Simulation summary

- alpha-aluminum(III) oxide in R3̄c, No. 167, Ga-H pair (Ga_{Al}–Hᵢ), charge 0, spin 1/2, about C3 symmetry, nucleus: Al with 6 O at 1.85 to 1.99 Å, 2.79 Å from the atom with the most spin, mean of 6 alike: HSE06 (remark: this charge is never the stable one; the isotropic part lacks core polarization) isotropic ²⁷Al HFCC -2.89 MHz, axial part b of the aluminum-27 hyperfine interaction (A∥ = A_iso + 2b) 0.65 MHz
- aluminium nitride, Zn-vacancy pair (Zn_{Al}–V_{N}), charge -1, spin 1/2, about Cs symmetry, nucleus: Al with 3 N at 1.90 to 1.94 Å, 3.11 Å from the atom with the most spin, mean of 2 alike: PBEsol on HSE06 geometries (remark: the isotropic part lacks core polarization) isotropic ²⁷Al HFCC 148 MHz, axial part b of the aluminum-27 hyperfine interaction (A∥ = A_iso + 2b) 13.8 MHz